Computed values

Compound & Case & Theory & Remark & Result \\
\hline
C2/m β-Ga2O3 with 5.56% Cl-for-O substitution (3.2×10²¹ dopants per cm³) & periodic array of neutral dopants, site beside 3 Ga (1 of them tetrahedral), at the undoped r2SCAN lattice, no spin-orbit coupling & LAK on r2SCAN geometries & not checked against measurements & Fermi level relative to the conduction band minimum 1.779 eV \\
P-doped 3C-SiC (F-43m) with 3.12% of the Si sites substituted (1.5×10²¹ cm⁻³) & neutral dopants in a periodic supercell, undoped r2SCAN lattice parameters, without SOC & HSE06 on r2SCAN geometries & not checked against measurements & Fermi level relative to the conduction band minimum of the undoped host at the same electron concentration with a jellium background 0.668 eV \\